First-principles data

Calculations on Mn on the Ti site (site 1 of 2) in Ti2ZrN3 (P-3m1) (8.33% Mn) with DFT-PBEsol yield an a-axis length of 3.062 Å, a c-axis length of 14.99 Å, a doped-site bond distance d_avg, averaged over the 6 nearest neighbours of 2.146 Å and a volume change per atom of 0.149 %.
Calculations on Cd2Si2PAs3 (C2) with DFT-r2SCAN yield an a-axis length of 12.23 Å, a length of lattice vector b of 5.885 Å and a c-axis length of 5.845 Å.